DFT results

Within PBEsol, an indium-for-ruthenium substitution in CsCl-type ruthenium aluminide (remark: not checked against measurements) is found to have an isotropic elastic dipole (positive for lattice expansion) of 10.5 eV.
A substitutional copper dopant in rhodium metal (space group Fm-3m) was studied in r2SCAN (remark: the same calculation in PBEsol missed its lab check), where its isotropic elastic dipole (positive for lattice expansion) equals -2.7 eV.
A substitutional manganese dopant in diamond cubic silicon (lowest formation energy configuration for each q) was studied in DD-r²SCAN, where its isotropic elastic dipole in charge state -2 with the Fermi level at the VBM (positive for lattice expansion) equals 3.7 eV.
A manganese interstitial in zincblende SiGe (chemically ordered alloy, most stable configuration on the diffusion path) was studied in PBEsol (remark: not checked against measurements), where its isotropic elastic dipole in charge state +1 with the Fermi level at the VBM (positive for lattice expansion) equals 3.1 eV.
A copper-for-magnesium substitution in rocksalt magnesia (lowest formation energy configuration for each q) was studied in r2SCAN (remark: not checked against measurements), where its isotropic elastic dipole in charge state -1 with the Fermi level at the VBM (positive for lattice expansion) equals 4.6 eV.
Ru on Ag's site in Ag (space group Fm-3m) was studied in PBEsol (remark: this method missed its lab check), where its isotropic elastic dipole (positive for lattice expansion) equals -2.6 eV.
Within PBEsol, an indium-for-nickel substitution in nickel disilicide (space group Fm-3m) (remark: not checked against measurements) is found to have an isotropic elastic dipole (positive for lattice expansion) of 25.1 eV.